Relaxed structures from a DFT study of interstitial O near the interface of amorphous HfO2 on monolayer WSe2

They can include metastable forms and reference structures, such as a clean host or a free molecule. Learned potentials proposed many of the starting structures, and made any amorphous part.

A periodic cell (H8Hf50O105Se32W16, charge -1, net moment 1 μB), relaxed in HSE06+D3(BJ):
211
Lattice="13.1978 0 0 0 11.4296 0 0 0 20.1295" pbc="T T T"
Se 1.924 0.578 1.526
Se 5.251 0.608 1.511
Se 8.618 0.588 1.466
Se 11.902 0.596 1.521
Se 0.328 3.434 1.533
Se 3.588 3.415 1.55
Se 6.927 3.437 1.473
Se 10.271 3.432 1.501
Se 5.23 6.286 1.517
Se 8.593 6.32 1.49
Se 11.9 6.284 1.522
Se 0.326 9.145 1.534
Se 3.573 9.153 1.53
Se 6.944 9.165 1.504
Se 10.257 9.157 1.511
Se 1.961 6.286 1.556
W 8.593 2.489 3.122
W 6.935 5.348 3.119
W 10.237 5.341 3.147
W 5.263 8.222 3.134
W 8.589 8.218 3.145
W 3.582 11.047 3.135
W 6.955 11.083 3.117
W 10.249 11.068 3.147
W 1.959 2.467 3.202
W 5.288 2.509 3.161
W 11.881 2.483 3.187
W 0.315 5.331 3.195
W 3.604 5.322 3.185
W 1.966 8.193 3.198
W 11.879 8.187 3.175
W 0.314 11.049 3.199
Se 1.976 0.558 4.847
Se 5.338 0.601 4.772
Se 8.603 0.587 4.775
Se 11.863 0.58 4.844
Se 3.62 3.418 4.838
Se 10.208 3.442 4.809
Se 6.965 3.46 4.771
Se 1.961 6.284 4.841
Se 5.288 6.307 4.764
Se 8.574 6.301 4.778
Se 11.855 6.287 4.838
Se 0.314 9.14 4.85
Se 3.636 9.16 4.822
Se 6.925 9.179 4.779
Se 10.225 9.165 4.813
Se 0.313 3.434 4.853
O 6.329 0.863 6.32
H 5.815 6.717 7.054
H 2.844 5.771 7.163
O 5.446 3.492 7.302
H 8.525 7.076 7.359
H 0.41 0.373 7.54
O 3.545 6.149 7.701
O 0.18 10.873 7.69
O 0.979 2.117 7.783
O 11.005 2.554 7.842
O 6.15 6.38 7.891
O 8.446 7.766 8.024
Hf 6.009 1.714 8.053
O 2.853 9.42 8.209
O 4.037 0.982 8.306
O 13.112 5.074 8.494
O 8.034 1.408 8.586
Hf 12.726 3.194 8.634
O 1.071 7.707 8.568
Hf 5.039 4.738 8.742
O 11.968 8.665 8.94
Hf 2.436 1.931 9.097
O 10.713 6.418 9.075
Hf 3.024 7.561 9.121
Hf 0.689 9.686 9.114
O 6.036 11.227 9.124
O 3.193 3.836 9.155
Hf 4.087 10.535 9.317
Hf 9.964 2.06 9.371
Hf 10.046 8.279 9.362
O 5.025 8.565 9.352
Hf 6.846 7.551 9.49
Hf 12.776 6.715 9.586
O 8.816 3.78 9.659
O 5.855 3.055 9.762
O 9.918 11.265 9.754
O 2.123 11.428 9.823
O 8.161 9.24 9.895
Hf 7.846 11.278 9.945
O 11.831 1.374 10.248
O 0.883 2.973 10.243
O 6.511 5.627 10.196
O 4.06 6.068 10.253
O 11.339 3.672 10.355
Hf 9.955 5.212 10.647
O 1.627 6.256 10.631
O 2.283 9.057 10.637
O 8.856 7.075 10.783
O 13.093 10.598 10.93
Hf 7.331 3.311 11.047
Hf 2.411 4.398 11.009
O 3.21 2.133 11.134
O 8.412 1.46 11.189
O 13.145 8.049 11.224
O 10.535 9.024 11.265
Hf 11.214 11.155 11.334
O 11.615 6.091 11.43
O 4.277 10.781 11.396
O 6.411 7.901 11.605
O 7.096 10.52 11.748
Hf 12.682 2.676 11.807
Hf 5.266 6.103 11.898
Hf 1.731 10.998 11.856
Hf 1.746 7.756 12.145
Hf 8.487 8.791 12.107
O 8.905 4.36 12.166
Hf 4.398 1.312 12.449
O 6.302 1.931 12.353
O 0.923 4.234 12.41
O 3.819 4.689 12.398
O 6.393 4.487 12.514
O 3.842 7.83 12.508
Hf 5.31 9.403 12.626
O 0.774 1.245 12.668
O 11.272 1.292 12.694
Hf 11.735 7.673 12.685
O 9.39 10.675 12.934
Hf 7.66 0.547 13.174
O 1.398 9.498 13.184
O 11.802 3.728 13.342
O 2.961 0.192 13.382
O 0.469 7.08 13.602
O 9.781 8.091 13.566
O 5.611 11.316 13.65
O 7.193 8.961 13.743
O 11.976 9.51 13.744
O 8.592 2.271 13.854
Hf 7.872 4.245 13.945
O 3.688 2.495 14.009
Hf 0.045 5.046 14.127
O 8.015 6.242 14.141
O 5.275 6.324 14.071
Hf 10.568 2.408 14.247
O 11.458 6.214 14.181
Hf 4.292 4.377 14.428
Hf 1.87 1.543 14.475
O 2.719 5.622 14.585
O 4.855 9.021 14.643
Hf 10.297 9.993 14.8
O 0.67 3.116 14.852
O 6.245 3.875 15.079
Hf 6.661 7.56 15.096
Hf 0.386 9.368 15.124
O 7.676 0.013 15.172
O 10.415 0.605 15.198
O 9.623 4.28 15.18
Hf 9.775 6.502 15.198
Hf 3.544 7.321 15.234
O 1.208 11.264 15.464
Hf 5.627 10.769 15.589
O 2.197 8.687 15.779
O 10.203 8.333 16.018
O 11.488 2.611 16.124
O 13.16 5.162 16.143
O 11.956 10.219 16.157
O 5.213 7.125 16.411
O 2.277 2.093 16.495
O 4.223 4.001 16.546
O 7.96 6.899 16.473
O 6.659 9.39 16.634
O 6.052 1.168 16.706
O 13.12 7.899 16.675
O 4.013 11.112 16.832
O 8.112 2.881 16.917
Hf 0.225 3.225 16.914
Hf 8.251 0.803 17.022
O 2.972 6.584 17.046
Hf 11.398 0.582 17.096
Hf 6.173 3.389 17.069
O 10.174 5.85 17.147
O 9.566 10.656 17.085
Hf 10.093 3.741 17.282
Hf 1.926 0.157 17.416
O 0.067 1.19 17.606
Hf 12.415 6.182 17.839
Hf 1.726 8.007 17.807
Hf 10.632 8.99 17.884
O 9.955 1.679 17.974
O 6.453 5.138 18.038
Hf 3.192 3.127 18.094
O 11.903 4.147 18.155
Hf 4.721 6.451 18.205
Hf 8.133 6.416 18.336
O 1.385 9.945 18.291
O 1.4 3.762 18.391
Hf 5.048 0.525 18.466
O 7.274 0.042 18.601
Hf 6.989 9.416 18.596
O 5.198 2.6 18.676
O 8.812 8.397 18.678
O 3.091 1.143 18.805
O 11.612 10.62 18.763
O 8.981 4.571 18.948
O 0.817 6.627 18.859
O 6.429 7.471 18.921
O 11.366 7.517 18.867
O 3.629 8.059 18.917
H 12.539 10.47 18.994
O 3.587 4.981 19.141
H 4.121 8.894 19.137
H 2.67 5.297 19.222
O 5.194 10.087 19.175
H 8.449 3.982 19.492

A periodic cell (H8Hf50O104Se32W16), relaxed in r2SCAN+rVV10:
210
Lattice="13.1978 0 0 0 11.4296 0 0 0 20.1295" pbc="T T T"
Se 8.627 0.581 1.54
Se 6.944 3.44 1.521
Se 10.294 3.443 1.538
Se 5.25 6.306 1.549
Se 8.609 6.338 1.525
Se 1.977 0.576 1.621
Se 5.276 0.615 1.596
Se 11.921 0.595 1.596
Se 0.349 3.442 1.578
Se 3.608 3.417 1.592
Se 1.977 6.32 1.591
Se 11.916 6.308 1.562
Se 0.348 9.169 1.593
Se 3.605 9.202 1.614
Se 6.961 9.195 1.565
Se 10.277 9.179 1.571
W 5.299 2.522 3.234
W 8.626 2.497 3.179
W 3.616 5.339 3.227
W 0.333 5.35 3.244
W 6.954 5.359 3.17
W 10.254 5.355 3.199
W 5.287 8.23 3.204
W 8.612 8.229 3.212
W 11.9 8.204 3.246
W 6.968 11.097 3.226
W 10.259 11.077 3.243
W 1.975 2.482 3.273
W 11.899 2.499 3.251
W 1.987 8.217 3.271
W 0.342 11.059 3.289
W 3.641 11.081 3.285
Se 7.006 3.463 4.826
Se 5.296 6.293 4.815
Se 8.591 6.307 4.85
Se 5.333 0.633 4.923
Se 8.611 0.62 4.89
Se 11.884 0.602 4.935
Se 3.631 3.449 4.908
Se 0.326 3.461 4.929
Se 10.232 3.465 4.88
Se 1.976 6.297 4.905
Se 11.874 6.296 4.909
Se 0.334 9.147 4.947
Se 3.664 9.153 4.928
Se 6.951 9.173 4.873
Se 10.245 9.165 4.907
Se 1.991 0.585 4.958
H 5.455 7.16 6.962
O 5.548 3.738 7.21
H 2.654 5.528 7.436
H 8.401 7.133 7.407
H 0.386 0.341 7.566
O 3.389 6.104 7.697
O 0.078 10.866 7.749
O 1.054 2.061 7.754
O 11.019 2.485 7.845
O 5.85 6.841 7.782
Hf 5.916 2.057 8.08
O 8.398 7.792 8.113
O 2.771 9.367 8.21
O 4.287 0.941 8.47
O 7.695 1.299 8.513
O 13.168 5.005 8.486
O 0.952 7.693 8.536
Hf 12.778 3.118 8.598
Hf 5.034 5.023 8.665
O 3.284 3.784 9.048
O 11.895 8.621 8.98
O 6.16 10.257 8.985
Hf 2.483 1.906 9.103
O 10.71 6.282 9.097
Hf 2.845 7.475 9.177
Hf 0.582 9.655 9.157
Hf 4.046 10.382 9.333
Hf 10.066 2.04 9.443
Hf 6.61 8.01 9.388
Hf 10.032 8.135 9.453
O 8.855 3.748 9.649
Hf 12.765 6.627 9.602
O 5.896 3.226 9.688
O 4.63 8.409 9.7
O 9.866 11.303 9.738
O 2.135 0.002 9.802
Hf 7.801 11.177 9.888
O 6.407 5.993 9.976
O 8.29 9.179 10.041
O 11.896 1.321 10.199
O 0.945 2.928 10.205
O 11.384 3.599 10.339
O 3.951 5.891 10.274
O 1.605 6.253 10.594
O 2.181 9.074 10.649
Hf 10.034 5.16 10.736
Hf 7.418 3.247 11.028
Hf 2.51 4.359 10.98
O 13.081 10.589 10.972
O 8.389 1.421 11.112
O 3.247 2.193 11.127
O 9.13 7.004 11.084
O 13.123 8.037 11.221
O 10.581 9.059 11.312
Hf 11.194 11.131 11.343
O 4.245 10.811 11.383
O 11.755 5.99 11.451
O 6.447 7.989 11.581
O 7.033 10.575 11.699
Hf 12.743 2.667 11.8
Hf 5.29 6.159 11.814
Hf 1.746 10.976 11.851
O 9.019 4.159 12.2
Hf 1.711 7.754 12.177
Hf 8.503 8.772 12.165
O 6.295 1.983 12.337
O 6.56 4.63 12.309
O 0.989 4.239 12.375
O 3.921 4.634 12.394
Hf 4.391 1.354 12.486
O 3.832 7.82 12.45
O 11.228 1.328 12.621
Hf 5.279 9.427 12.601
O 0.775 1.236 12.665
Hf 11.698 7.673 12.673
O 9.36 10.681 12.931
Hf 7.648 0.533 13.177
O 1.424 9.495 13.201
O 11.852 3.719 13.327
O 2.962 0.198 13.388
O 0.42 7.142 13.641
O 5.598 11.345 13.638
O 9.774 8.14 13.651
O 11.97 9.51 13.749
O 7.159 9.006 13.753
O 8.549 2.24 13.889
Hf 7.853 4.25 13.912
O 3.664 2.512 14.035
O 5.269 6.323 14.018
Hf 0.069 5.064 14.104
O 11.423 6.194 14.145
O 8.015 6.251 14.098
Hf 10.548 2.43 14.205
Hf 4.211 4.426 14.429
Hf 1.858 1.53 14.497
O 2.629 5.698 14.498
O 4.805 9.037 14.611
O 0.704 3.146 14.843
Hf 10.283 9.987 14.835
O 6.184 3.868 14.98
O 10.473 0.612 15.133
Hf 6.638 7.553 15.062
Hf 0.358 9.346 15.136
O 9.598 4.292 15.152
Hf 9.766 6.509 15.199
Hf 3.504 7.365 15.22
O 7.666 11.417 15.166
O 1.18 11.263 15.473
Hf 5.601 10.764 15.577
O 2.199 8.734 15.809
O 11.477 2.635 16.089
O 13.134 5.179 16.118
O 10.235 8.314 16.066
O 11.958 10.208 16.191
O 7.936 6.911 16.447
O 5.184 7.125 16.373
O 2.278 2.091 16.502
O 4.182 4.059 16.545
O 6.614 9.378 16.632
O 6.018 1.174 16.666
O 13.13 7.882 16.668
O 3.987 11.103 16.828
O 8.08 2.897 16.872
Hf 0.21 3.244 16.899
Hf 8.225 0.811 17.005
Hf 6.137 3.384 17.005
O 2.939 6.577 17.017
O 9.554 10.667 17.012
Hf 11.392 0.604 17.06
O 10.136 5.855 17.156
Hf 10.071 3.747 17.256
Hf 1.899 0.148 17.427
O 0.051 1.206 17.604
Hf 12.397 6.193 17.831
Hf 1.715 8.006 17.826
O 9.929 1.687 17.939
Hf 10.604 9.015 17.921
O 6.442 5.131 17.985
Hf 3.169 3.134 18.096
O 11.883 4.154 18.138
Hf 4.702 6.425 18.17
Hf 8.119 6.409 18.31
O 1.374 9.943 18.326
Hf 5.019 0.529 18.445
O 1.377 3.782 18.385
O 7.254 0.045 18.578
O 5.191 2.609 18.642
Hf 6.947 9.409 18.592
O 8.783 8.408 18.681
O 3.071 1.147 18.817
O 11.535 10.683 18.78
O 8.956 4.559 18.939
O 0.801 6.614 18.868
O 6.398 7.459 18.902
O 11.362 7.534 18.876
O 3.617 8.029 18.93
H 12.449 10.559 19.081
O 3.575 4.983 19.155
H 4.098 8.867 19.168
O 5.167 10.104 19.197
H 2.657 5.309 19.255
H 8.401 3.96 19.457

A periodic cell (H16Hf100O209Se64W32), relaxed in HSE06+D3(BJ):
421
Lattice="13.1978 11.4296 0 -13.1978 11.4296 0 0 0 20.1295" pbc="T T T"
Se -2.828 3.505 1.545
Se -4.495 6.382 1.516
Se -6.134 9.217 1.496
Se -2.822 9.242 1.537
Se -4.439 12.109 1.465
Se 7.025 14.936 1.537
Se -6.154 14.976 1.486
Se -2.813 14.955 1.529
Se -4.498 17.849 1.527
Se 0.432 3.515 1.577
Se 3.676 3.518 1.567
Se -1.187 6.37 1.554
Se 2.067 6.399 1.588
Se 5.335 6.391 1.561
Se -9.519 9.249 1.57
Se 0.451 9.241 1.58
Se 3.7 9.284 1.613
Se 7.05 9.272 1.568
Se 10.358 9.256 1.57
Se -11.161 12.085 1.587
Se -7.84 12.118 1.596
Se -1.166 12.102 1.556
Se 2.08 12.085 1.614
Se 5.365 12.117 1.61
Se 8.705 12.094 1.552
Se 11.993 12.096 1.584
Se 0.446 14.948 1.569
Se 3.707 14.92 1.601
Se -1.19 17.813 1.56
Se 2.065 17.81 1.587
Se 5.335 17.796 1.552
Se 0.432 20.67 1.591
W -6.054 11.12 3.111
W -4.501 14.003 3.14
W -1.216 2.567 3.235
W 2.073 2.553 3.245
W -6.155 5.429 3.159
W -2.85 5.423 3.18
W 0.424 5.426 3.227
W 3.697 5.416 3.215
W -7.82 8.317 3.159
W -4.499 8.289 3.162
W -1.205 8.274 3.208
W 5.376 8.316 3.197
W 8.696 8.306 3.202
W -9.535 11.107 3.232
W -2.839 11.16 3.178
W 7.055 11.167 3.221
W 10.341 11.152 3.23
W -1.206 13.997 3.215
W 5.386 14.027 3.238
W 8.7 14.007 3.188
W -7.803 14.109 3.176
W 3.703 16.842 3.22
W -6.149 16.865 3.155
W -2.854 16.862 3.179
W 0.419 16.851 3.228
W -1.215 19.706 3.228
W 2.083 19.711 3.244
W 2.082 8.295 3.252
W -12.776 11.142 3.261
W 0.434 11.136 3.253
W 3.727 11.155 3.278
W 2.067 13.989 3.256
Se -7.729 12.112 4.603
Se -4.51 6.385 4.807
Se 5.389 6.385 4.797
Se -2.865 9.246 4.836
Se -6.143 9.25 4.802
Se -4.487 12.111 4.812
Se -6.112 14.982 4.81
Se -2.883 14.956 4.829
Se 7.075 14.986 4.833
Se -4.513 17.808 4.818
Se 5.392 17.831 4.786
Se -2.874 3.542 4.858
Se 0.423 3.53 4.888
Se 3.721 3.524 4.874
Se -1.232 6.376 4.872
Se 2.062 6.376 4.876
Se -9.443 9.216 4.886
Se 0.418 9.225 4.899
Se 3.749 9.231 4.905
Se 7.04 9.247 4.856
Se 10.333 9.239 4.88
Se -11.128 12.088 4.92
Se -1.228 12.1 4.878
Se 2.068 12.092 4.926
Se 5.42 12.131 4.901
Se 8.697 12.124 4.872
Se 11.97 12.103 4.904
Se 0.41 14.958 4.891
Se 3.714 14.956 4.888
Se -1.236 17.797 4.878
Se 2.06 17.798 4.874
Se 0.425 20.651 4.902
O -7.401 12.051 6.256
H -7.388 6.66 7.048
H 5.796 6.638 7.056
H 2.786 5.69 7.207
H 2.803 17.12 7.197
H -4.715 7.036 7.329
O -7.763 14.864 7.269
O 5.449 14.867 7.261
H -4.713 18.44 7.334
H 0.364 11.78 7.539
H 0.356 0.348 7.563
O 3.512 6.089 7.695
O 0.139 10.85 7.69
O 3.528 17.522 7.684
O 0.127 22.277 7.711
O 0.927 2.09 7.784
O -2.228 2.504 7.829
O 0.934 13.522 7.769
O -2.224 13.928 7.829
O -7.074 6.311 7.889
O 6.116 6.3 7.899
O -4.809 7.728 7.99
O 8.392 7.707 7.992
Hf -7.256 13.095 8.03
Hf 5.947 13.16 8.095
O -10.39 9.394 8.195
O 2.81 9.382 8.191
O 4.012 12.394 8.271
O -9.214 12.399 8.364
O 7.951 12.779 8.446
O -0.125 5.053 8.475
O -5.227 12.762 8.479
O -0.112 16.477 8.469
Hf -0.522 3.179 8.624
O 1.036 7.672 8.556
Hf -0.52 14.607 8.621
O 1.037 19.101 8.556
Hf 4.993 4.674 8.738
Hf 4.982 16.142 8.725
O -1.271 8.632 8.912
O 6.017 11.142 8.929
O -1.272 20.051 8.915
O -2.535 6.395 9.028
O -2.53 17.809 9.027
Hf 2.992 7.515 9.113
Hf 0.647 9.648 9.103
O -7.205 11.167 9.051
Hf -10.829 13.328 9.117
Hf 2.385 13.325 9.08
O 3.157 15.234 9.141
Hf 2.993 18.964 9.104
Hf 0.641 21.075 9.122
O 3.144 3.804 9.158
Hf -3.203 8.259 9.317
O -8.2 8.532 9.318
O 4.991 8.524 9.323
Hf -9.153 10.496 9.31
Hf 4.064 10.479 9.277
Hf -3.297 13.434 9.341
Hf -3.201 19.669 9.317
Hf 9.908 13.45 9.351
Hf -6.386 7.489 9.479
Hf 6.814 7.476 9.478
Hf -0.474 6.695 9.561
O -4.43 15.156 9.615
O 8.754 15.17 9.604
Hf -0.47 18.116 9.559
O -3.336 11.198 9.727
O 9.851 11.221 9.714
O 5.798 14.335 9.699
O -7.392 14.373 9.71
O 8.104 9.191 9.842
O -11.134 11.396 9.838
O 2.095 11.402 9.805
O -5.103 9.192 9.854
Hf -5.404 11.227 9.897
Hf 7.795 11.22 9.869
O 0.81 2.934 10.245
O 4.07 6.051 10.22
O 0.825 14.34 10.231
O -6.711 16.935 10.201
O 6.474 16.904 10.185
O 4.08 17.498 10.201
O -1.473 1.34 10.289
O -1.917 3.641 10.326
O -1.482 12.766 10.296
O -1.891 15.08 10.325
Hf -3.292 5.184 10.585
O 1.625 6.236 10.616
O 2.241 9.041 10.624
Hf -3.287 16.601 10.594
O 1.628 17.651 10.615
O 2.252 20.456 10.621
O -4.417 7.031 10.72
O -4.403 18.463 10.726
O -0.162 10.576 10.913
O -0.173 22 10.938
Hf 2.351 4.356 11.023
Hf -5.928 14.733 11.016
Hf 7.282 14.753 11.023
Hf 2.341 15.77 11.013
O -4.832 12.864 11.111
O 8.357 12.876 11.079
O -10.05 13.562 11.148
O 3.172 13.552 11.113
O -0.089 8.017 11.2
O -2.721 8.972 11.226
O -0.079 19.447 11.192
O -2.72 20.413 11.221
O 4.298 10.76 11.338
Hf -2.058 11.1 11.349
Hf 11.135 11.11 11.343
O -1.65 6.072 11.39
O -8.933 10.752 11.376
O -1.644 17.509 11.387
O -6.826 7.841 11.573
O 6.375 7.852 11.573
O -6.13 10.479 11.713
O 7.074 10.493 11.687
Hf -0.58 2.634 11.818
Hf 1.666 10.982 11.828
Hf -0.584 14.055 11.809
Hf 5.223 6.067 11.894
Hf -11.54 10.982 11.856
Hf 5.216 17.496 11.893
O -4.372 4.348 12.103
Hf 1.71 7.731 12.127
Hf -4.758 8.74 12.075
Hf 8.444 8.746 12.069
O -4.366 15.781 12.11
Hf 1.717 19.149 12.125
O -6.931 13.318 12.3
O 6.272 13.328 12.291
O 0.86 4.213 12.403
O 3.749 4.697 12.399
Hf -8.835 12.703 12.422
Hf 4.371 12.702 12.407
O 0.857 15.628 12.391
O 3.746 16.12 12.382
O 3.808 7.81 12.471
O -6.888 15.857 12.533
O 6.31 15.862 12.533
O 3.812 19.226 12.474
Hf -7.928 9.361 12.612
Hf 5.269 9.364 12.602
O 0.732 1.232 12.676
Hf -1.507 7.642 12.662
O 0.741 12.658 12.658
Hf -1.501 19.077 12.657
O -1.945 12.647 12.764
O 11.245 12.655 12.755
O -3.831 10.655 12.892
O 9.368 10.662 12.888
Hf -5.574 11.948 13.128
Hf 7.627 11.949 13.119
O 1.344 9.484 13.17
O 1.352 20.897 13.18
O -1.441 3.692 13.346
O 2.928 11.593 13.332
O -1.45 15.121 13.332
O -10.278 11.6 13.357
O -3.463 8.051 13.52
O -3.46 19.494 13.52
O 0.439 7.039 13.577
O -7.613 11.286 13.626
O 5.589 11.289 13.612
O 0.439 18.451 13.562
O -6.06 8.916 13.702
O 7.137 8.931 13.696
O -1.284 9.496 13.69
O -1.274 20.922 13.703
O -4.649 13.678 13.794
O 8.555 13.678 13.779
Hf -5.347 15.659 13.918
Hf 7.851 15.654 13.925
O -9.515 13.899 13.989
O 3.682 13.896 13.972
Hf 0 5.024 14.134
O -5.211 6.218 14.108
O 5.241 6.314 14.062
Hf -0.01 16.447 14.119
O -1.777 17.62 14.146
O -5.214 17.656 14.107
O 5.241 17.734 14.059
O -1.772 6.186 14.153
Hf -2.679 2.381 14.266
Hf -2.683 13.811 14.263
Hf 4.306 4.347 14.421
Hf 4.305 15.772 14.414
Hf -11.332 12.97 14.469
Hf 1.866 12.964 14.451
O 2.726 5.578 14.633
O -8.395 8.99 14.635
O 4.803 8.997 14.632
O 2.727 17.001 14.624
Hf -2.956 10.017 14.782
Hf 10.249 10.012 14.78
O 0.658 14.534 14.841
O 0.663 3.116 14.857
O -3.601 4.246 15.146
Hf -6.561 7.529 15.087
Hf 6.635 7.539 15.083
Hf 0.343 9.411 15.07
O -5.517 11.348 15.114
O 7.677 11.363 15.107
O -6.94 15.308 15.088
O 6.256 15.296 15.082
O -3.602 15.681 15.146
Hf 0.347 20.835 15.089
Hf -3.451 6.489 15.17
Hf -3.453 17.921 15.167
Hf 3.507 7.283 15.265
O -3.001 12.07 15.318
O 10.209 12.066 15.312
Hf 3.509 18.704 15.264
O 1.231 11.241 15.443
O -11.973 11.242 15.458
Hf -7.571 10.731 15.562
Hf 5.627 10.738 15.556
O 2.05 8.575 15.779
O 2.069 20.01 15.78
O -3.019 8.342 15.95
O -1.268 10.32 16.026
O -3.017 19.771 15.953
O -1.272 21.74 16.044
O -1.708 2.584 16.118
O -1.71 14.015 16.111
O -0.066 16.603 16.142
O -0.064 5.179 16.16
O -5.241 6.859 16.441
O -7.997 7.085 16.412
O 5.201 7.099 16.414
O -5.244 18.303 16.441
O 2.282 2.075 16.483
O 4.241 3.955 16.528
O 2.283 13.506 16.468
O 4.242 15.385 16.522
O -6.529 9.344 16.594
O 6.669 9.361 16.599
O -7.122 12.562 16.648
O 6.073 12.563 16.648
O -0.303 8.016 16.842
O -9.177 11.076 16.82
O 4.02 11.077 16.814
O -0.273 19.437 16.816
Hf 0.231 3.217 16.915
Hf -4.888 12.198 16.933
Hf 8.303 12.198 16.935
O -5.063 14.276 16.89
O 8.134 14.276 16.885
Hf 0.231 14.645 16.9
O -3.014 5.821 17.105
O 2.966 6.606 17.1
Hf -1.804 11.999 17.15
Hf -6.994 14.821 17.076
Hf 6.202 14.817 17.075
O -3.016 17.256 17.101
O 2.966 18.022 17.097
O -3.583 10.595 17.184
O 9.603 10.599 17.181
Hf 11.393 12 17.151
Hf -3.109 3.711 17.277
Hf -3.108 15.146 17.274
Hf -11.25 11.586 17.416
Hf 1.949 11.588 17.404
O 0.08 1.188 17.608
O 0.082 12.617 17.596
Hf 1.683 8.013 17.84
Hf -2.402 8.906 17.808
Hf 1.693 19.438 17.836
Hf -2.423 20.344 17.814
Hf -0.821 6.128 17.907
Hf -0.816 17.564 17.888
O -3.231 13.107 18.005
O 9.962 13.105 18.004
O -6.741 16.573 18.042
O 6.459 16.564 18.043
Hf 3.22 3.115 18.079
Hf 3.216 14.544 18.071
O -1.299 4.101 18.175
Hf 4.744 6.49 18.238
O -1.297 15.537 18.163
Hf 4.746 17.906 18.235
Hf -5.023 6.424 18.316
O 1.387 9.959 18.304
Hf -5.029 17.86 18.314
O 1.39 21.383 18.31
O 1.429 3.768 18.369
Hf -8.103 11.929 18.418
Hf 5.089 11.931 18.419
O 1.426 15.199 18.354
Hf -6.112 9.421 18.542
O -5.882 11.471 18.536
O 7.31 11.48 18.542
O -4.329 8.363 18.613
O 8.865 8.371 18.623
Hf 7.078 9.431 18.551
O -1.438 10.535 18.707
O 11.743 10.54 18.717
O -7.963 14.002 18.662
O 5.23 14.002 18.659
O -10.071 12.562 18.789
O 3.12 12.563 18.781
O -4.2 4.564 18.942
O 0.8 6.622 18.885
O -1.931 7.4 18.936
O -6.729 7.487 18.909
O 6.468 7.495 18.916
H -0.49 10.404 18.878
O -4.199 16.005 18.938
O 0.8 18.051 18.878
O -1.921 18.837 18.922
O 3.622 19.518 18.936
H -0.509 21.836 18.896
O 3.608 8.091 18.952
O 3.636 4.972 19.136
H -9.068 8.916 19.141
O 3.633 16.392 19.141
H 2.716 5.283 19.213
H 4.111 8.918 19.164
O -7.922 10.092 19.173
O 5.27 10.095 19.175
H 2.713 16.705 19.216
H -4.737 15.425 19.485
H 8.461 15.414 19.491
